| crystal | system | functional | remark | result |
|---|---|---|---|---|
| SiI2OCH(CH2N(CH3)2)(CH3) adsorbed on the nickel-terminated (100) surface of δ-phase Ni2Si (indexed with b < a < c) | - | rev-vdW-DF2 | this method missed its lab check | formation energy (against CH4(g), NH3(g), H2O(g), SiH4(g), HI(g) and H2(g)) -1.30 eV |
| BH2 adsorbed on Mo(110) precovered with 6.2 Br per nm² | 1.12 nm² cell | optB88-vdW//rev-vdW-DF2 | the same calculation in rev-vdW-DF2 missed its lab check on clean surfaces | formation energy (against BH3(g) and H2(g)) -1.82 eV; change in adsorption energy from the clean surface (positive if weaker) 0.48 eV |
| +2 charged peroxide defect (self-trapped holes) in amorphous InGaZnO4 | on atoms within a few Å of an O site at the top of the valence band, originally bonded to Zn at 1.95 Å, Ga at 1.95 Å, Zn at 2.00 Å, In at 2.17 Å, Fermi level at the conduction band minimum, against the perfect film | DD-PBE0 | a learned potential made the glass; not checked against measurements, and a related check on crystals missed; one site in one model | formation energy (charge +2) 4.53 eV |
| ring-C6 adsorbed on Al-terminated γ-TiAl(110) | ring-C6: a ring of bare carbon atoms | r2SCAN+rVV10//rev-vdW-DF2 | the same calculation in rev-vdW-DF2 missed its lab check; the surface itself rearranges; the slab's lower magnetic state isn't used | formation energy (against CH4(g) and H2(g)) 11.03 eV |
| CHF2 adsorbed on Ir(211) | - | rev-vdW-DF2 | this method missed its lab check | formation energy (against HF(g), CH4(g) and H2(g)) 1.32 eV |
| CCHC on Rh(111) with 4.0 preadsorbed CO per nm² | 1.01 nm² cell | RPBE//rev-vdW-DF2 | the same calculation in rev-vdW-DF2 missed its lab check on clean surfaces | formation energy (against CH4(g) and H2(g)) 4.94 eV; change in adsorption energy from the clean surface (positive if weaker) 0.05 eV |
| an interstitial N2 molecule in amorphous In-Ga-Zn oxide (In:Ga:Zn = 2:2:1) | at a site beside a void where it rests at charge 0 as an N2 molecule, with N bonded to Zn at 2.25 Å, and N bonded to no metal, Fermi level at the conduction band minimum, against N2 gas | HSE06 hybrid DFT | a learned potential made the glass; not checked against measurements; without dispersion; one site in one model; includes a lasting rearrangement of the glass | formation energy (charge 0) 1.12 eV |
| BN adsorbed on Al/Ir-terminated IrAl(110) | - | optB88-vdW//rev-vdW-DF2 | the same calculation in rev-vdW-DF2 missed its lab check | formation energy (against BH3(g), NH3(g) and H2(g)) -0.72 eV |
| N on O's site in amorphous Ga-Zn oxide (Ga:Zn = 1:1) | at an O site originally bonded to Ga at 1.84 Å, Ga at 1.86 Å, Zn at 1.94 Å, Fermi level at the conduction band minimum, against ½N2 and ½O2 | DD-PBE0 | a learned potential made the glass; not checked against measurements, and a related check on crystals missed; one site in one model | formation energy (charge +1) 6.58 eV; formation energy (charge -1) 3.25 eV |
| substitutional N at the O site in a-InGaZnO with In:Ga:Zn = 1:2:1 | at an O site originally bonded to Zn at 1.87 Å, Zn at 1.91 Å, In at 1.99 Å, Fermi level at the conduction band minimum, against ½N2 and ½O2 | DD-PBE0 | a learned potential made the glass; not checked against measurements, and a related check on crystals missed; a single hole may be bound too weakly; one site in one model; includes a lasting rearrangement of the glass | formation energy (charge 0) 4.25 eV |
| substitutional N at the O site in a-InGaZnO with In:Ga:Zn = 2:3:1 | at an O site originally bonded to Ga at 1.87 Å, In at 2.12 Å, In at 2.14 Å, Fermi level at the conduction band minimum, against ½N2 and ½O2 | HISS | a learned potential made the glass; not checked against measurements, and a related check on crystals missed; a single hole may be bound too weakly; one site in one model | formation energy (charge 0) 4.67 eV |
| Ir(CH3C(O)CHC(CH2)O)(acac) adsorbed on Si-terminated IrSi(011) (axes b < a < c) | acac: acetylacetonate | optB88-vdW//rev-vdW-DF2 | the same calculation in rev-vdW-DF2 missed its lab check | formation energy (against Ir(s), CH4(g), H2O(g) and H2(g)) 8.43 eV |
| SiH3 on O-precovered Ru(0001) (7.9 O/nm²) | 1.02 nm² cell | optB88-vdW//rev-vdW-DF2 | the same calculation in rev-vdW-DF2 missed its lab check on clean surfaces | formation energy (against SiH4(g) and H2(g)) -1.47 eV; change in adsorption energy from the clean surface (positive if weaker) 0.91 eV |
| substitutional N at the O site in a-InGaZnO with In:Ga:Zn = 2:1:2 | at an O site originally bonded to Ga at 1.94 Å, Zn at 1.98 Å, Zn at 1.99 Å, In at 2.22 Å, Fermi level at the conduction band minimum, against ½N2 and ½O2 | HSE06 hybrid DFT | a learned potential made the glass; not checked against measurements, and a related check on crystals missed; one site in one model; includes a lasting rearrangement of the glass | formation energy (charge +1) 5.42 eV |
| adsorbed NH on tetragonal MoSi2(112) (Si termination, 9.7 N/nm² preadsorbed) | 1.24 nm² cell | optB88-vdW//rev-vdW-DF2 | the same calculation in rev-vdW-DF2 missed its lab check on clean surfaces; the surface itself rearranges; the layer has a lower arrangement that the search missed; may include a further rebuilding of the surface | formation energy (against NH3(g) and H2(g)) -1.41 eV; change in adsorption energy from the clean surface (positive if weaker) -0.74 eV |
| Ni(cyclo[CCHCHCHCH])(CH2CHCH2) adsorbed on Al/Ni-terminated NiAl(110) precovered with 12.8 Al per nm² | 0.94 nm² cell | optB88-vdW//rev-vdW-DF2 | the same calculation in rev-vdW-DF2 missed its lab check on clean surfaces; the surface itself rearranges; an adsorbed state may be short-lived | formation energy (against Ni(s), CH4(g) and H2(g)) 7.80 eV; change in adsorption energy from the clean surface (positive if weaker) -0.91 eV |